DFT results

## Ba2SrMoO6 (space group Fm-3m)
PBE results
formation enthalpy: -2.6 eV per atom

## Ni4CuBeAl2 (space group R-3m), no spin
r2SCAN results
formation enthalpy: -0.4 eV per atom